Calculated properties

When the polar Pca2₁ phase of ZrO2 with 6.25 cat.% Y and Cl on 3.12% of anion sites (stress-free, one quasi-random Zr30Y2O62Cl2 cell, single domain, axis 1 the long one and 3 along the polarization as counted from fluorite) is calculated with r2SCAN (remark: not checked against measurements), the C11 is 325 GPa, the C22 is 347 GPa, the C33 is 339 GPa, the C23 is 110 GPa, the C13 is 88 GPa and the C12 is 123 GPa.
When a Ga atom (bonded to 4 O; 2.67 Å from the defect) at interstitial H (charge -1; as H on metal; nearest metals In at 1.9 Å, In at 2.0 Å, Ga at 2.7 Å, In at 3.2 Å and In at 3.2 Å) in a-InGaO (In:Ga = 3:1) is calculated with LAK on r²SCAN geometries (remark: such values missed their lab check; a learned potential made the glass; usually not the lowest form at this charge; includes a lasting rearrangement of the glass), the NQCC C_Q for Ga-71 is 18.7 MHz.
When a complex of a Fe-on-Ga substitution and an Al-on-Ga substitution in gallium nitride (charge 0, spin 5/2, about C1 symmetry, nucleus: Fe with 4 N at 1.96 to 1.97 Å, part of the defect and with the most spin) is calculated with DD-PBE0 on HSE06 geometries (remark: transition-metal guests' couplings missed their lab check; the orbital term is left out, and may be large), the isotropic ⁵⁷Fe hyperfine coupling constant A_iso is -14.6 MHz and the iron-57 axial hyperfine constant (A∥ − A_iso)/2 is 0.05 MHz.
When the reaction Y-O-H* + TiCl4 → Y-O-TiCl3* + HCl (next cycle's ligand exchange; following O-H* + YCp3 → O-Y(C5H5)2* + CpH and then O-Y(C5H5)2* + H2O → O-Y(C5H5)(OH)* + CpH and then O-Y(C5H5)(OH)* + H2O → O-Y(OH)2* + CpH; the grafted Y is bonded to three O and one OH of the surface) on hydroxylated α-cristobalite SiO2(101) (single silanols, 4.9 OH/nm²) (1.63 nm² cell) is calculated with transition-state theory on HSE06-D3(BJ)//r²SCAN+rVV10 (remark: r2SCAN+rVV10 missed its lab check on barriers; a surface group had already gained or lost an atom, unlike in the equation; the products lie above the transition state; the starting fragment isn't quite the equation's), the base-10 logarithm of the forward reaction rate constant (s⁻¹) from the adsorbed complex at 100 °C is 2.8, the base-10 logarithm of the forward reaction rate constant (s⁻¹) from the adsorbed complex at 200 °C is 4.9, the base-10 logarithm of the forward reaction rate constant (s⁻¹) from the adsorbed complex at 300 °C is 6.3 and the base-10 logarithm of the forward reaction rate constant (s⁻¹) from the adsorbed complex at 400 °C is 7.3.
When the reaction Ta((CH3)3CN)(N(CH3)2)N* → Ta((CH3)3CN)N* + N(CH3)2* on N-terminated ε-TaN(10-11) is calculated with rev-vdW-DF2 (remark: this method missed its lab check), the transition-state energy relative to the adsorbed reactant is 0.97 eV.
We ran r²SCAN+rVV10 on rescaled rev-vdW-DF2 geometries on P penetration into Pd(111) (1.7 P atoms/nm², from its most stable site on the surface to that up to 2.15 Å deep) (remark: not checked against measurements) and found that its effective barrier for the overall process, ZPE not included is 1.06 eV.
When a surface Ir atom (bonded to H and 9 Ir, and to N of the adsorbate; 0.3 Å above the adsorbate-free surface's top heavy atom) beside the adsorbed product of the step NH2* → NH* + H* (earlier: NH2 is adsorbed alone) on bare Ir(111) (coverage 0.98 per nm²) is calculated with r²SCAN ΔSCF on r²SCAN+rVV10 geometries (remark: the product may have lower forms), the Ir 4f7/2 BE (vs. EF, one-point calibration to experiment) is 60.88 eV, the Ir 4f7/2 core-level shift with respect to the substrate line is 0.07 eV, the Ir 4f7/2 initial-state shift vs. the substrate line is -0.17 eV and the core-hole screening contribution to the Ir 4f7/2 BE shift relative to the substrate signal is 0.24 eV.
We ran LC-ωPBE-D3(BJ)/SMD//B3LYP-D4 with no outer waters on the aqueous conversion of [Sr(C3H3O4)(H2O)6]⁺ (dodecahedral, singlet, ligand bound by 2 carboxyl O, protonated at carboxyl O) to [Sr(C3H3O4)(H2O)7]⁺ (square antiprismatic, singlet, ligand bound by 1 carboxyl O, protonated at carboxyl O) (balanced by liquid water; ligand, in any protonation state: malonate) (remark: not checked against measurements) and found that its standard Gibbs free energy change at 25 °C is 5.7 kJ mol⁻¹.
We ran r²SCAN molecular dynamics on one impact of a neutral 25 eV Ar atom on partially Cl-substituted H–Si(111), one H per top Si atom before 5.2 H→Cl exchanges per nm² (incident along the normal, aimed at a point 0.1 Å from the highest Si atom, on a line that passes 0.10 Å from H 1.5 Å above the top and 0.10 Å from Si at the top, slab at 0 K) (remark: one trajectory, not a mean) and found that its E_kin of the remaining atoms at the final time step (374 fs) is 1.79 eV, its net potential energy gained by the end of the 374 fs simulation is 11.07 eV and its heat carried away to the surrounding material via damping during the entire 374 fs simulation is 5.25 eV.
When In migration by the interstitial mechanism in TiTaN2 [I41/amd] (an ordered alloy) is calculated with optB86b-vdW on r²SCAN geometries (remark: not checked against measurements), the activation energy for migration in the [100] direction is 1.78 eV, the barrier to long-range 3D migration is 2.30 eV, the solution energy at the highest saddle point, relative to bulk In is 14.41 eV, the energy cost of the true interstitial over the most stable form, where it replaces a host atom on its site is 0.33 eV and the direct interstitial hopping barrier (no intermediate substitutional configuration) is 1.84 eV.
We ran transition-state theory with Eckart tunneling on PW6B95-D3(BJ)//ωB97X-D3(BJ) on the reaction of RuHCl3 with H2 to form RuH2Cl2 and HCl in the gas phase (remark: the same calculation in ωB97M-V missed its lab check on rates; a ground state's spin is unsure; needs a change of spin, so may be far slower; a path in another spin may be far faster) and found that its log10 k (k in cm³ molecule⁻¹ s⁻¹, 100 °C, singlet path, high-pressure limit) is -21.5, its log10 k (k in cm³ molecule⁻¹ s⁻¹, 200 °C, singlet path, high-pressure limit) is -19.3, its log10 k (k in cm³ molecule⁻¹ s⁻¹, 300 °C, singlet path, high-pressure limit) is -17.8 and its log10 k (k in cm³ molecule⁻¹ s⁻¹, 400 °C, singlet path, high-pressure limit) is -16.8.
We ran r2SCAN on magnesium fluoride [P42/mnm] (rutile-type structure, in shear on (110) along [001], other stresses relaxed) and found that its true shear stress τ at γ = 1.4% is 0.82 GPa, its true shear stress τ at γ = 3.5% is 2.04 GPa, its true shear stress τ at γ = 7% is 4.04 GPa, its true shear stress τ at γ = 10.5% is 5.97 GPa, its true shear stress τ at γ = 14% is 7.75 GPa and its true shear stress τ at γ = 17.5% is 9.29 GPa.
We ran PBEsol (partly with r²SCAN force constants) + T-matrix on a Ca-on-Zn substitution in zinc oxide (neutral) (remark: not checked against measurements) and found that its lowest-lying phonon scattering resonance frequency, phase-shift derived, sharp or broad is 2.5 THz.
When an ordered monolayer of the phosphonic acid C18H39O3P (R-PO(OH)2 → RPO3* + H2, R = octadecyl) on unfunctionalized NiAl(110) is calculated with rev-vdW-DF2 (remark: not checked against measurements; a small difference, which magnifies errors; at one density or more, the molecules pull a cation off the surface, and may etch it), the differential reaction energy per molecule from 3.46 to 4.33 molecules/nm² (negative = favorable) is -1.1 eV.
When diffusion of the pair of substitutional Mn and a vacancy on Ti sites in bulk C54 TiSi2 is calculated with RPBE (remark: not checked against measurements), the Em is 3.81 eV.
When an O atom (bonded to 2 In and 2 Zn; 3.80 Å from the defect) at interstitial H (charge +1; as a hydroxyl; nearest metals Zn at 2.5 Å, In at 2.6 Å, Zn at 2.6 Å, Zn at 2.6 Å and In at 3.0 Å) in amorphous In-Zn oxide (In:Zn = 1:2) is calculated with LAK on r²SCAN geometries (remark: such values missed their lab check; a learned potential made the glass; includes a lasting rearrangement of the glass), the ¹⁷O QCC (C_Q) is -2.11 MHz.
When CH2NH2* → CHNH2* + H* over the clean Al-terminated D023-ZrAl3(110) surface is calculated with rev-vdW-DF2 (remark: this method missed its lab check), the transition-state energy relative to the adsorbed reactant is 1.39 eV.
We ran r2SCAN on a free-standing [110] nanowire (d = 0.44 nm) of rhodium silicide [P213] (8 atoms per repeat, as Rh4Si4) (remark: partly reconstructed from the ideal cut; magnetic here, unlike the bulk, perhaps spuriously) and found that its average change in bond distances from the unrelaxed bulk cut to the optimized geometry is 0.7 %.
When a bilayer of α-In2Se3-type In2Te3 (fourfold side down) on α-In2Se3-type In2Te3 (fourfold side up) in AcBbA AbBcA stacking (sites lettered from the bottom, anions in capitals) is calculated with HSE06-D3(BJ) on r²SCAN+rVV10 geometries (remark: not checked against measurements; a layer's own planes slip at some shifts, so it may keep its form only by symmetry; sensitive to the layer spacing, which this method didn't relax), the relative energy (AcBbA BcCaB stacking taken as zero) is 183.51 meV per unit cell.
When an H atom (of a hydroxyl; nearest O at 0.972 and 2.93 Å; its O has Zn at 1.98 Å (which has 4 O), Zn at 1.98 Å (4 O), Zn at 2.15 Å (5 O)) at interstitial H (charge -1; as a hydroxyl; nearest metals Zn at 2.4 Å, Zn at 2.5 Å, Zn at 2.5 Å, Zn at 2.8 Å and Zn at 3.1 Å) in a-GaZnO (Ga:Zn = 1:5) is calculated with r2SCAN (remark: such values missed their lab check, which had only other elements; a learned potential made the glass; it may ionize in a larger cell; metals trap two of the electrons, and in HSE06 such forms are almost never as stable as charge +1), the ²H NMR quadrupolar coupling parameter C_Q is 0.282 MHz and the asymmetry parameter of the nuclear quadrupole interaction is 0.03.
We ran r2SCAN on fluorine trapped by the vanadium vacancy in divanadium nitride [P-31m] (F next to 3 V and 1 N) (remark: not checked against measurements) and found that its interstitial F–vacancy binding energy without zero-point correction (positive = attractive) is 1.92 eV and its ZPE-corrected binding energy of interstitial fluorine to the vacancy (positive for attraction) is 1.91 eV.
When the aqueous cleavage of the Si-O bond of Si(OH)2F-OSi(OH)3 (a cluster model of SiO2) by water (4 further explicit waters, in pure water, associative path) is calculated with r²SCAN-D4/SMD//B3LYP-D4 (remark: this method missed its lab check; the change with temperature is unreliable), the lg(k/s⁻¹) per bond from Eyring theory in pure H2O at 80 °C is 4.6 and the lg(k/s⁻¹) per bond from Eyring theory in pure H2O at 160 °C is 4.1.
We ran PBEsol on Sc-substituted Pbca Hf0.75Zr0.25O2 (antipolar orthorhombic), Sc/(all cations) = 12.5%, compensating O vacancy site fraction = 3.12% (stress-free, one quasi-random Hf21Zr7Sc4O62 cell) (remark: not checked against measurements) and found that its pseudocubic lattice parameter, shortest axis is 5.009 Å, its intermediate axis length of the pseudocubic unit cell is 5.080 Å and its longest cell edge in the pseudocubic setting is 5.190 Å.
When O interstitial (O_i) near the interface, m-HfO2(001) on a-SiO2 (0.3 Å into the monoclinic HfO2 from interface 2, bonded to 2 O at charge +2, bonded to 2 Hf + 1 Si at charge -2) is calculated with TASK (remark: one site in one model; a metastable level in HSE06; the same calculation in HSE06 missed its lab check), the ε(0/-1) − E_VBM (monoclinic HfO2) is 2.08 eV and the ε(-1/-2) − E_VBM (monoclinic HfO2) is 1.53 eV.